{"formula": "h-BN", "sg": "P63/mmc", "case": "C on B's site next to C on N's site, at the measured lattice, charge +1, spin 1/2, about C2v symmetry, nucleus: B with 3 N at 1.43 to 1.48 Å, 3.78 Å from the atom with the most spin, mean of 2 alike", "xc": "r2SCAN on HSE06 geometries", "nuclear quadrupole coupling constant of ¹¹B [MHz]": 3.64, "∫(ρ↑ − ρ↓) dV over the atom's Voronoi cell [electrons]": -0.003}